First-principles data

- monoclinic Ge3 N8 Si3 (space group Pm), (100) in-plane biaxial strain of -1%: HSE06@PBE computed bandgap energy 4.95 eV
- orthorhombic Ge1 O4 Si1 (space group Cmmm): HSE06@PBE computed bandgap energy 4.63 eV
- monoclinic Ge1 O8 Si3 (space group C2): PBE0@PBE computed bandgap energy 7.52 eV
- Sn3Ge3Se3TeS2 (space group Amm2), at 0.5 GPa: DFT-PBEsol (remark: doubtful: the gap is so narrow that the bands may be crossed or inverted) computed bandgap energy 0.03 eV